Calculated properties

| formula | space group | case | functional | result | experiment |
|---|---|---|---|---|---|
| MgBa2B6O12 | R-3 | - | G0W0 from r2SCAN | theoretical minimum direct gap minus fundamental gap from G0W0, excluding exciton binding 0.37 eV | - |
| Mn2RhGa | Pmmn | - | r2SCAN meta-GGA | max. atomic moment 3.77 μB; magnetic polarization J 0.00 T; Fermi-level spin polarization magnitude 0.0 %; FM stabilisation energy against the most favourable competing order -33 meV per magnetic atom | - |
| IrMnBa2O6 | Fm-3m | - | r2SCAN+U | ΔEf -2.21 eV/atom | - |
| AmNiBN | P4/nmm | - | r2SCAN meta-GGA | bulk modulus B0 156 GPa | - |
| ThNa2P2 | P-3m1 | - | r2SCAN+rVV10 | theoretical energy gap 1.70 eV | - |
| Bi2PrO4Cl | P4/mmm | - | r2SCAN+rVV10 | ΔEf -2.22 eV/atom | - |
| Ni9O10 | C2/m | - | r2SCAN+U | volume 9.5 Å³ per atom | - |
| CuNa2Sb | Cmcm | - | HSE06 hybrid DFT | theoretical energy gap 1.07 eV | - |
| RhCsBr3 | Pm-3m | - | r2SCAN meta-GGA | volume 29.1 Å³ per atom | - |
| Lu2FeO5 | C2/c | - | r2SCAN+U | total magnetic moment per atom 0.00 μB per atom | - |
| lutetium oxide iodide | P4/nmm | - | HSE06 hybrid DFT | theoretical energy gap 4.20 eV | - |
| potassium hexafluoroplatinate | P-3m1 | - | G0W0 with spin-orbit coupling | theoretical energy gap 6.81 eV | - |
| ThCoB4 | I4/mmm | - | r2SCAN meta-GGA | calculated density 8.57 g/cc; formation energy with respect to competing phases 178 meV per atom; energy of cohesion 6.35 eV/atom; electronic density of states at the Fermi level N(EF) 0.28 per eV per atom | - |
| MoSeBr3 | C2/m | - | r2SCAN+rVV10 | ΔEf -0.60 eV/atom | - |
| W2CuTmO8 | P-1 | temperature: 1200 | PET-OMat corrected by r2SCAN | difference between the highest and lowest linear thermal expansion coefficients along the crystallographic axes over 300–1200 K, from molecular dynamics with a DFT-corrected machine-learning potential 14.9 ppm/°C; magnitude of the mean linear thermal expansion coefficient from 300 to 1200 K 7.0 ppm/°C | - |
| VNiO4 | Cmcm | - | PBE+U | calculated density 3.96 g/cc; electronic density of states at the Fermi level N(EF) 0.48 per eV per atom | - |
| MnRbClF3 | P-62m | - | r2SCAN+U | max. atomic moment 3.16 μB; magnetic polarization J 0.00 T; FM stabilisation energy against the most favourable competing order -58 meV per magnetic atom | - |
| Cs2KCoCl6 | Fm-3m | - | GGA-PBE | total magnetic moment per atom 0.00 μB per atom | - |
| Ti3SiC4 | Immm | - | r2SCAN meta-GGA | ΔEf -0.36 eV/atom | - |
| low-temperature trivanadium pentoxide | - | transition: Curie | r2SCAN+U fit to orders | mean-field estimate of the Curie point from Jij fitted to spin-configuration energies 229 K; Curie-Weiss temperature from energy mapping 184 K; spin-wave bandwidth (total-energy mapping method) 196 meV; spin stiffness D (fit to magnetic orderings) 67 meV Å² | Curie-Weiss temperature = -97 K (magnetic susceptibility) |
| SnSi4Se2S4 | I-4m2 | - | HSE06 hybrid DFT | theoretical direct band gap 2.76 eV | - |
| YO(OH) | P21/m | - | r2SCAN+rVV10 | calculated density 4.63 g/cc; formation energy with respect to competing phases -26 meV per atom; energy of cohesion 6.01 eV/atom | - |
| RbNi3AlO8 | R-3m | - | r2SCAN+rVV10 | calculated density 3.85 g/cc; formation energy with respect to competing phases -14 meV per atom; energy of cohesion 4.83 eV/atom | - |
| beta-NiO(OH) | C2/m | - | r2SCAN+U | volume 8.4 Å³ per atom | - |
| LaSrTe2 | R-3m | - | GGA-PBE | calculated density 5.62 g/cc; energy of cohesion 4.30 eV/atom; electronic density of states at the Fermi level N(EF) 0.55 per eV per atom | - |
| 3R-copper scandium oxide | - | - | r2SCAN+rVV10 | calculated density 4.63 g/cc; formation energy with respect to competing phases 22 meV per atom; energy of cohesion 6.13 eV/atom | - |
| Sc3Fe5O12 | P1 | - | r2SCAN meta-GGA | max. atomic moment 3.88 μB; magnetic polarization J 0.82 T; FM stabilisation energy against the most favourable competing order -157 meV per magnetic atom | - |
| InBiBa2Se5 | Cmc21 | - | GGA-PBE | ΔEf -1.24 eV/atom | - |
| MgCoAl2 | Cmcm | - | GGA-PBE | ΔEf -0.26 eV/atom | - |
| LiCu3O4 | C2/m | - | r2SCAN+rVV10 | calculated density 5.70 g/cc; formation energy with respect to competing phases 66 meV per atom; energy of cohesion 4.17 eV/atom | - |
| CoV | P4/mmm | - | GGA-PBE | ΔEf -0.14 eV/atom | - |
| CaBa2Si2O7 | P-421m | - | r2SCAN meta-GGA | theoretical direct band gap 4.95 eV | - |